First-principles data

Task: estimate the RPBE//r2SCAN+rVV10 result for H2 adsorbed on a full inhibitor layer of 1,2,4-triazole (bound by triazole → C2H2N3* + ½ H2; 5.6 per nm²) on bare TiN(100) slab (supercell area of 1.78 nm²) (remark: r2SCAN+rVV10 missed its lab check on layers' densities and losses).
Answer: E_ads of the molecule (negative = bound) 0.03 eV

Q: What does HSE06-D3(BJ)//r2SCAN+rVV10 give for RuO4 adsorbed on hydroxylated monoclinic HfO2(-111), with 2.3 terminal OH and 2.3 bridging OH per nm² (1.31 nm² cell) (remark: not checked against measurements)?
A: The E_ads of the molecule (negative = bound) is -1.19 eV.